First-principles data

Ni4SnZr (F-43m, no. 216), at 2.5 GPa by vdW-DF2 => density of states within about 0.2 eV of the Fermi level 1.153 states/eV per atom
Mn4MgSe2Te3 (I-4m2, no. 119) by PBEsol => density of states within about 0.2 eV of the Fermi level 0.388 states/eV per atom, spin polarisation near the Fermi level -62.54 %, largest spin moment on one atom 4.390 μB
IrB (Cmcm), on the lattice of NiB by r2SCAN+rVV10+SOC => density of states within about 0.2 eV of the Fermi level 0.263 states/eV per atom, mean Fermi velocity 6.071 10⁵ m/s
Ba2Ir2CuRhB4 (C222) by r2SCAN+rVV10 => density of states within about 0.2 eV of the Fermi level 0.438 states/eV per atom